Computed values

Al<sub>2</sub>O<sub>3</sub>(0001) (α phase, clean surface), surface Al atom (bonded to 3 O, and to Cl of the adsorbate; 0.4 Å above the adsorbate-free surface's top heavy atom; one of 3 alike) beside the adsorbed product of the step MoCl5 → MoCl4* + Cl*, at a coverage of 0.73/nm² by PBEsol ΔSCF on r2SCAN+rVV10 geometries (remark: its lab check passed, but had no case like this; its calibration, in a metal, may not carry over; the product may have lower forms) -> core-level Al 2p3/2 binding energy (from the vacuum level of the adsorbate-free surface, calibrated to one measured line) 78.82 eV